According to optB88-vdW, Hf2 La1 Na1 O6 (space group R3) has an electron band mass of 0.95 m₀.
According to r²SCAN+D3(BJ), Bi2 Na2 O2 S1 Se1 (space group P4mm) has an electron band mass of 0.26 m₀.
According to mTASK, Na2SrSe2 (space group P-3m1) (+1% biaxial strain in the (11-20) plane) (remark: doubtful) has an electron band mass of 0.68 m₀.
At the HSE06+D3 level, SiCl4 (space group I-43m) shows an electron band mass of 0.63 m₀.
According to r²SCAN, Ge3 Ni1 Pt2 Ti2 Zr1 (space group P1) (P1 ordering, 56% unlike pairs) (remark: doubtful) has an electron band mass of 1.33 m₀.
According to mTASK, Bi1 Li9 Sb2 (space group Immm) ((001)-plane biaxial strain: -1.5%) (remark: doubtful) has an electron band mass of 0.39 m₀.
At the PBEsol level, Ca3 In2 O6 (space group I4/mmm) shows an electron band mass of 0.30 m₀.
According to HSE06, Cd1 Pb3 S1 Se3 (space group Imm2) (uniaxial [100] strain of -1%) has an electron band mass of 0.18 m₀.
At the MS-B86bl level, ordered CsMg$_{0.5}$Cd$_{0.5}$Sb$_{0.75}$As$_{0.25}$ (space group Fmm2) (1 GPa) shows an electron band mass of 0.19 m₀.
According to PBEsol, Li1 Lu2 Nb1 O6 (space group P2$_{1}$/c) (biaxially strained by +1.6% in the (010) plane, cell otherwise fixed) has an electron band mass of 1.31 m₀.
At the HSE06 level, Ca1 K2 Se2 (space group P$\bar{3}$m1) shows an electron band mass of 0.27 m₀.
At the PBEsol level, Ba5 O1 P2 Se1 (space group P4/mmm) shows an electron band mass of 0.27 m₀.
According to r²SCAN, LiBaSbICl5 (space group P1) has an electron band mass of 0.77 m₀.
According to PBEsol, NaCuS (space group Cmcm) has an electron band mass of 0.09 m₀.
According to WC, KAsSn2O6 (space group Amm2) (at 6 GPa) has an electron band mass of 0.40 m₀.
According to rev-vdW-DF2, ordered Sn$_{0.25}$Ge$_{0.75}$Se$_{0.75}$Te$_{0.25}$ (space group Pm) ((001)-plane biaxial strain: -1.2%) (remark: doubtful: the gap is so narrow that the bands may be inverted) has an electron band mass of 0.20 m₀.
At the mBEEF level, CuCNS (space group P63mc) (-4.5% uniaxial strain along [11-20], other dimensions held) (remark: doubtful) shows an electron band mass of 0.84 m₀.
At the PBEsol level, Cu3 In1 S4 Sr1 (space group Ama2) shows an electron band mass of 0.19 m₀.
According to PBEsol, 4H-ZnS (space group P63mc) (+1.8% shear strain between [0001] and [1-100]) has an electron band mass of 0.17 m₀. In the lab, unstrained ZnS (hexagonal (C6v)) shows an electron mass of 0.28 m_e (single crystal).
According to HSE06, tetragonal scheelite BiVO$_{4}$ (uniaxial ε_[001] = -3%, ε$_{⊥}$ = 0) has an electron band mass of 1.06 m₀.
According to LDA, wurtzite GaAs (space group P6$_{3}$mc) has an electron band mass of 0.03 m₀. Experiment gives GaAs (phase not stated) an electron mass of 0.067 m_e (zone centre).
At the PBEsol level, In2Al3AsP4 (space group R3m) shows an electron band mass of 0.35 m₀.
According to MS2, Ba2TlPCl2 (space group P-6m2) (+4.5% biaxial strain in the (0001) plane, other dimensions held) has an electron band mass of 0.43 m₀.
According to mTASK, ordered PbCd$_{0.5}$Hg$_{0.5}$Se$_{2}$ (space group I$\bar{4}$2m) has an electron band mass of 0.33 m₀.